DFT results

Compound & Space group & Method & Remark & Result & experiment \\
\hline
magnesium mercury platinum oxide MgHgPtO₄ & Imma & HSE06 hybrid DFT & - & calculated minimum direct energy gap 2.48 eV; calculated band gap with SOC 2.45 eV; calculated direct gap E_g,dir with spin-orbit coupling included 2.47 eV & - \\
C₁₂H₁₂BrPS & P1̄ & HSE06 hybrid DFT & - & calculated minimum direct energy gap 3.43 eV; calculated band gap with SOC 3.42 eV & - \\
Cs3Pm2TbSe6 & C2/m & HSE06 hybrid DFT & 4f levels left out & calculated minimum direct energy gap 2.97 eV & - \\
thallium mercury bromide TlHgBr₃ & P2₁/m & r2SCAN+rVV10 & - & calculated minimum direct energy gap 2.48 eV; calculated band gap with SOC 2.23 eV & - \\
AgC₄N₃ & Ima2 & r2SCAN+rVV10 & - & calculated minimum direct energy gap 3.71 eV & - \\
C₁₉H₁₃BrOS & P1̄ & HSE06 hybrid DFT & - & calculated minimum direct energy gap 3.25 eV; calculated band gap with SOC 3.18 eV & - \\
half-Heusler ThNiSn & - & HSE06 hybrid DFT & - & calculated minimum direct energy gap 0.62 eV; calculated band gap with SOC 0.20 eV; calculated direct gap E_g,dir with spin-orbit coupling included 0.27 eV & - \\
sodium lithium chloride Na₅LiCl₆ & C2/m & HSE06 hybrid DFT & - & calculated minimum direct energy gap 6.66 eV; calculated band gap with SOC 6.62 eV & - \\
CsHP₂O₆ & P1̄ & HSE06 hybrid DFT & - & calculated minimum direct energy gap 7.25 eV; calculated band gap with SOC 7.24 eV & - \\
sodium lead arsenide NaPbAs & P6₃mc & HSE06 hybrid DFT & - & calculated minimum direct energy gap 0.89 eV; calculated band gap with SOC 0.07 eV; calculated direct gap E_g,dir with spin-orbit coupling included 0.39 eV & - \\
SrBiCoRuO₆ & Pc & HSE06 hybrid DFT & - & calculated minimum direct energy gap 2.23 eV & - \\
potassium yttrium plutonium chloride KYPuCl₆ & P3̄1c & HSE06 hybrid DFT & - & calculated minimum direct energy gap 1.72 eV & - \\
rubidium fluoride RbF₄ & P1 & r2SCAN meta-GGA & - & calculated minimum direct energy gap 2.70 eV & - \\
europium lutetium oxide EuLu₂O₄ & Pnma & r2SCAN meta-GGA & - & calculated minimum direct energy gap 0.33 eV & - \\
C₈H₁₈N₂O₁₂Se₂V₂ & P1̄ & HSE06 hybrid DFT & - & calculated minimum direct energy gap 3.96 eV & - \\
K3AgH4 & Imm2 & r2SCAN meta-GGA & - & calculated minimum direct energy gap 2.59 eV & - \\
cesium actinium oxide Cs₃AcO₃ & Imma & HSE06 hybrid DFT & - & calculated minimum direct energy gap 2.45 eV; calculated band gap with SOC 2.23 eV; calculated direct gap E_g,dir with spin-orbit coupling included 2.23 eV & - \\
Rb₆(PF₆)F₆ & R3̄ & HSE06 hybrid DFT & - & calculated minimum direct energy gap 0.12 eV & - \\
francium thallium chloride FrTl₃Cl₈ & P3̄m1 & HSE06 hybrid DFT & - & calculated minimum direct energy gap 3.11 eV; calculated band gap with SOC 2.97 eV; calculated direct gap E_g,dir with spin-orbit coupling included 3.07 eV & - \\
C₂₀H₂₆N₄O₆ & P1̄ & HSE06 hybrid DFT & - & calculated minimum direct energy gap 4.57 eV; calculated band gap with SOC 4.32 eV & - \\
spinel Yb₂MgS₄ & - & HSE06 hybrid DFT & - & calculated minimum direct energy gap 2.29 eV & band gap 2.5 eV (cubic) \\
C₂₂H₁₇P & P2₁ & HSE06 hybrid DFT & - & calculated minimum direct energy gap 2.61 eV; calculated band gap with SOC 2.55 eV & - \\
BaFeN2 & Cmce & HSE06 hybrid DFT & - & calculated minimum direct energy gap 1.76 eV & - \\
Na4Se3S & P3m1 & HSE06 hybrid DFT & - & calculated minimum direct energy gap 1.59 eV; calculated band gap with SOC 1.46 eV; calculated direct gap E_g,dir with spin-orbit coupling included 1.46 eV & - \\